DFT results

crystal & symmetry & system & method & remark & result & measured \\
\hline
MnFe$_{2}$Ga & Fm$\bar{3}$m, no. 225 & - & PBEsol & not the ground state & cell volume per atom 11 A^3/atom & - \\
La$_{2}$Fe$_{2}$P$_{2}$N & C2/m, no. 12 & (110) surface plane, 3.5 Å film & r²SCAN & - & work function 2.5 eV & - \\
MgIn$_{2}$GeO$_{6}$ & R3, no. 146 & neutral vacancy on the In sublattice (V$_\text{In}$) (site 2 of 2), 40-atom cell, from the pure elements & SevenNet-0 (machine-learned potential) & - & energy of formation 7.4 eV & - \\
orthorhombic CZGeS & - & Te incorporated on the S sublattice (Te$_\text{S}$) (site 2 of 3), 1 in 16 & PBEsol & - & theoretical maximum gap around the Fermi energy 0.301 eV; theoretical energy gap between occupied and unoccupied states 0.301 eV & undoped Cu2ZnGeS4 (orthorhombic, Pmn21): band gap = 2.0 eV \\
RhAs & Pnma & (100) surface, 14.1 Å film & HSE06 & doubtful & work function 5.1 eV & - \\
WMoSTe$_{3}$ & Cm, no. 8 & I incorporated on the Te sublattice (I$_\text{Te}$) (site 1 of 3), 1 in 12 & HSE06 & doubtful: it includes the strain energy of another functional's geometry & substitution energy E$_{sub}$ 0.8 eV & - \\
UCrO$_{4}$ & P2$_{1}$/c, no. 14 & (001) surface plane, 10.7 Å film & PBEsol+U & - & ionization energy 3.9 eV & - \\
Ti8Al2C3N3 & P-3m1 & O substituting for N (site 2 of 2), 16.7% O & mBEEF & - & near-Fermi-level density of states (DOS, window half-width ≈ 0.4 eV) 0.359 states/eV per atom & - \\
ordered Ba$_{0.5}$Ca$_{0.5}$As & P$\bar{6}$m2, no. 187 & - & HISS+SOC & - & theoretical electronic band gap 0.6 eV & - \\
Rh$_{4}$PtAl$_{5}$ & P4/mmm, no. 123 & - & HSE06 & - & near-Fermi-level density of states (DOS, window half-width ≈ 0.4 eV) 0.220 states/eV per atom & - \\
HfAuAg & I4mm & neutral Hf vacancy, 27-atom cell, from the pure elements & PBEsol & - & energy of formation 1.3 eV & - \\
SnSi$_{3}$CGe$_{3}$ & Amm2, no. 38 & (010) surface plane, 12.3 Å film & HSE06 & - & work function 4.8 eV & - \\
PtAu4 & I4/m & (101) surface, 6.9 Å film & r²SCAN & - & near-Fermi-level density of states (DOS, window half-width ≈ 0.2 eV) 0.321 states/eV per atom & - \\
Sn$_{2}$S$_{3}$ (ditin trisulfide) & - & Sb incorporated on the S sublattice (Sb$_\text{S}$) (2-fold site) in a sheet, 1 in 18 & MS0 & - & theoretical maximum gap around the Fermi energy 0.449 eV; theoretical energy gap between occupied and unoccupied states 0.000 eV & - \\
InSnSe$_{3}$ & - & neutral Sn on the Se site (Sn$_\text{Se}$) in a sheet, 30-atom cell, from the pure elements & r²SCAN & - & energy of formation 0.8 eV & - \\
AlSCl & P2$_{1}$/m, no. 11 & neutral H in an interstitial position (H$_\text{i}$), 48-atom cell & r2SCAN+D3(BJ) & - & largest displacement of a host atom 1.338 Å & - \\
Ta2Mo2S7Te & P3m1 & neutral Ta-on-Mo antisite (site 2 of 2), 36-atom cell & rev-vdW-DF2 & - & near-Fermi-level density of states (DOS, window half-width ≈ 0.4 eV) 0.486 states/eV per atom & - \\
TiP-type zirconium monophosphide & - & Sc incorporated on the Zr sublattice (Sc$_\text{Zr}$), 6.25% Sc & r²SCAN & - & unit-cell parameter a 3.708 Å; length of lattice vector c 12.57 Å; average bond length at the dopant site (6 nearest neighbors) 2.653 Å; volume change per atom 0.106 % & - \\
Pd5Sn & C2/m & (100) surface, 16.5 Å film & HSE06 & doubtful: it includes the strain energy of another functional's geometry & surface energy per unit area 1.4 J/m2 & - \\
VRh7 & Fm-3m & neutral Rh vacancy (next to 10 Rh and 2 V), 32-atom cell & r2SCAN+SOC & - & near-Fermi-level density of states (DOS, window half-width ≈ 0.4 eV) 1.097 states/eV per atom & - \\
BaAlSnH & P3m1 & (11-20) surface, 6.9 Å film & mTASK & - & E$_{vac}$ − E$_{CBM}$ 2.8 eV & - \\
Pb$_{2}$Sn$_{2}$SeTe$_{3}$ & C2/m, no. 12 & (010) surface plane, 11.1 Å film & MS1 & doubtful: it includes the strain energy of another functional's geometry & surface energy per unit area 0.4 J/m2 & - \\
ordered Zr$_{0.75}$Ti$_{0.25}$N & Cmmm, no. 65 & neutral vacancy on the Zr sublattice (V$_\text{Zr}$) (site 1 of 2), 32-atom cell, from the pure elements & OFR2 & doubtful: it includes the strain energy of another functional's geometry & energy of formation 2.4 eV & - \\
Mg$_{2}$Zn$_{3}$S$_{4}$Te & R3m, no. 160 & (11$\bar{2}$0) surface plane, 5.9 Å film & HSE12+SOC & - & theoretical electronic band gap 3.4 eV & - \\